{"compound": "ZrWTe8", "space_group": "No. 89", "method": "PET-OMat-S (machine-learned potential)", "bulk modulus [GPa]": 25}